DFT results

the reaction HN(CH3)2* → N(CH3)2* + H* on Si-terminated MnP-type RhSi(011) (axes b < a < c) by r2SCAN+rVV10//rev-vdW-DF2 (remark: not checked against measurements) => reaction energy E_rxn, non-interacting separate adsorbates 0.23 eV
reaction Al(N(CH3)2)(EtCp)* → Al(EtCp)* + N(CH3)2* on Al/Ni-terminated NiAl(110) by rev-vdW-DF2 (remark: this method puts whole depositions too far uphill) => reaction energy E_rxn, non-interacting separate adsorbates 0.38 eV
OH-terminated amorphous SiO2 (4.1 OH nm⁻²), reaction MoF6 → MoF5* + F* at a full inhibitor layer of butylphosphonic acid (bound by BuPO3H2 + OH* → PC4H10O3* + H2O; 3.4 per nm²), in-plane cell area 1.45 nm² by HSE06-D3(BJ)//r2SCAN+rVV10 (remark: not checked against measurements; one patch of a glass that a learned potential made; the slab has a lower form) => energy of the adsorbed products relative to the separated reactants 0.28 eV
glassy MgSiO3, reaction Si-O + NH3 → Si-NH2 + H-O of one molecule with one Si-O bond, at one 1.56 Å bond picked for a low transition state and for a low product, with the attacked Si bonded to 4 O, and the leaving O to 1 Si and 1 Mg at an angle of 135° to the bond by rev-vdW-DF2 on r2SCAN+rVV10 geometries (remark: the same calculation in r2SCAN+rVV10 missed its lab check on reaction energies; a learned potential made the glass; other bonds change too; the search is unsure in glasses with a metal; the attacked bond doesn't fully break) => reaction energy ΔE referenced to the isolated molecule and the bare glass, negative if favorable 0.02 eV
the reaction Ti(CH3CH(CH3)O)2(NH3)* → Ti(CH3CH(CH3)O)2(NH2)* + H* on N/Ti-terminated TiN(100) by r2SCAN+rVV10//rev-vdW-DF2 (remark: this method puts whole depositions too far uphill) => reaction energy E_rxn, non-interacting separate adsorbates -0.56 eV
the reaction TaBr5* + Si* → TaBr4* + SiBr* on Si-terminated TaSi2(10-12) by rev-vdW-DF2 (remark: this method puts whole depositions too far uphill) => reaction energy E_rxn, non-interacting separate adsorbates -0.66 eV
AlH2(N(CH3)3)(ads) → AlH(N(CH3)3)(ads) + H(ads) on CoAl(110) (Al/Co-terminated) by rev-vdW-DF2 (remark: this method puts whole depositions too far uphill) => reaction energy E_rxn, non-interacting separate adsorbates -0.37 eV
CH3CH* + O* → CH3C* + OH* on Ru(10-15) by optB88-vdW//rev-vdW-DF2 (remark: not checked against measurements) => reaction energy E_rxn, non-interacting separate adsorbates -0.07 eV